Calculated properties

## Hf2ZrRhAu2Al3 (space group #38), (010) face, 17.4 Å thick layer
LDA results
remark: doubtful: it includes the strain energy of another functional's geometry
specific surface energy: 2.15 J/m2